{"compound": "Al3 As4 In1", "space_group": "P-43m", "system": "hydrogen incorporated on the arsenic sublattice, an ordered alloy", "method": "DD-RSH-CAM", "distance from the H atom to its nearest neighbour, Al (charge -2) [Å]": 1.59, "displacement of the H atom from the lattice site (charge -2) [Å]": 1.12}
{"compound": "amorphous Ga-Zn oxide (Ga:Zn = 5:1)", "system": "O atom (bonded to 2 Ga and 1 Zn at 1.81 to 2.27 Å), defect-free, quenched sample 7", "method": "r²SCAN with semicore states", "remark": "such values missed their lab check; a learned potential made the glass; the sign means little, as η is near 1", "quadrupole coupling C_Q of ¹⁷O [MHz]": -4.66}
{"compound": "amorphous ternary oxide containing indium and zinc in a mole ratio of 5 to 1", "system": "In atom (bonded to 6 O; to 5 O without the defect; 3.52 Å from the defect) at interstitial H (charge -1; as a hydroxyl; nearest metals Zn at 2.3 Å, Zn at 2.6 Å, In at 2.7 Å, In at 2.7 Å and In at 3.0 Å)", "method": "DFT-r2SCAN", "remark": "not checked against measurements; a learned potential made the glass; it may ionize in a larger cell; metals trap two of the electrons, and in HSE06 such forms are almost never as stable as charge +1; includes a lasting rearrangement of the glass; without the cell's charged background, about 0.2 eV higher per unit of positive charge; with the core hole its sign may differ", "initial-state In 1s binding-energy shift (relative to its element's mean in the defect-free film) [eV]": -0.19, "initial-state In 1s binding-energy shift (relative to the same atom without the defect) [eV]": 0.04}
{"compound": "gaseous Ph", "system": "name: phenyl radical", "method": "binary-encounter-Bethe (BEB) theory on Hartree-Fock orbitals with an ωB97M-V threshold", "remark": "not checked against measurements", "total electron-impact ionization cross section at 10 eV [Å²]": 0.112}